Calculated properties

SCAN gives Sc2SSe2 in Immm a hole mass (harmonic mean over directions) of 0.334 m_e.
PBEsol+D3(BJ) gives NaBrF6 in R-3m (remark: doubtful) a hole mass (harmonic mean over directions) of 3.680 m_e.
rVV10 predicts that monosilane in I-43m (biaxial ε∥ = -0.8%, (111) plane) (remark: doubtful) has a hole mass (harmonic mean over directions) of 1.200 m_e.
DFT-PBEsol gives Pb2ZrCaO6 in F-43m (remark: doubtful) a hole mass (harmonic mean over directions) of 1.483 m_e.
rVV10 gives CCl3F3Ge in C2/m a hole mass (harmonic mean over directions) of 2.680 m_e.
DFT (LDA) predicts that C6H6Se4 in P21 (remark: doubtful) has a hole mass (harmonic mean over directions) of 2.121 m_e.
DFT-r2SCAN gives tungstic oxide in Pbcn (uniaxial strain ε = +1.2% along [001]) (remark: doubtful) a hole mass (harmonic mean over directions) of 2.332 m_e.
WC predicts that CaPbAl2O5 in Cm has a hole mass (harmonic mean over directions) of 1.473 m_e.
DFT-r2SCAN gives ordered Zn0.5Cd0.5S0.5Se0.25Te0.25 in Ama2 a hole mass (harmonic mean over directions) of 0.285 m_e, a median energy of the optical transitions of 5.567 eV and an energy relative to the C2 order of 18.03 meV/atom.
DFT-r2SCAN predicts that copper cadmium germanium sulfide in Aem2 (remark: doubtful) has a hole mass (harmonic mean over directions) of 0.339 m_e.
DFT-r2SCAN predicts that Al2SSe2 in Cc has a hole mass (harmonic mean over directions) of 1.585 m_e.
DFT-PBEsol gives AgBa2SbO6 in I4/m (remark: doubtful: two programs disagree under PBEsol) a hole mass (harmonic mean over directions) of 2.232 m_e.
DFT-PBEsol gives Sc4Sr3O9 in R3 (remark: doubtful) a hole mass (harmonic mean over directions) of 1.602 m_e.
DFT-PBEsol gives KPH in P1 (uniaxial ε_[100] = +3%, ε⊥ = 0) (remark: doubtful) a hole mass (harmonic mean over directions) of 2.068 m_e.
DFT-PBEsol gives Ba2HfZrF12 in C222 (+0.5% biaxial strain in the (100) plane) (remark: doubtful) a hole mass (harmonic mean over directions) of 1.768 m_e.
DFT-r2SCAN gives Cu3YLa2O6 in C2/m (remark: doubtful) a hole mass (harmonic mean over directions) of 2.051 m_e.
r2SCAN+D3(BJ) predicts that ZrHfSeO5 in Pm (uniaxial strain ε = -1.5% along [010]) (remark: doubtful) has a hole mass (harmonic mean over directions) of 0.577 m_e.
DFT (LDA) gives SrCu3Ge4O12 in Im-3 (remark: doubtful) a hole mass (harmonic mean over directions) of 4.617 m_e.
LAK gives wolframite-type indium orthotantalate (uniaxial strain ε = -1% along [100]) (remark: doubtful) a hole mass (harmonic mean over directions) of 2.128 m_e.
DFT (LDA) predicts that GaBiSeO6 in P312 has a hole mass (harmonic mean over directions) of 0.557 m_e.
DFT-r2SCAN gives KAlO2 in Pbca (+1.6% biaxial strain in the (001) plane) (remark: doubtful) a hole mass (harmonic mean over directions) of 4.298 m_e.
DFT (LDA) gives molybdenum(IV) selenide in P-6m2 (1 GPa) a hole mass (harmonic mean over directions) of 1.192 m_e. Experiment gives MoSe2 (phase not stated) a hole mass of 0.67 m_e (monolayer, spin-resolved, lighter of two spin-split valence bands).
LAK predicts that Rb2SiAsP in Ima2 (with the lattice vectors of K2SiAsP) has a hole mass (harmonic mean over directions) of 0.774 m_e.
DFT-r2SCAN predicts that BeCd5Te6 in P3m1 (-1.2% biaxial strain in the (11-20) plane) has a hole mass (harmonic mean over directions) of 0.301 m_e, an energy relative to the unstrained cell of 2.127 meV/atom and a mean in-plane stress, positive in tension of -0.773 GPa.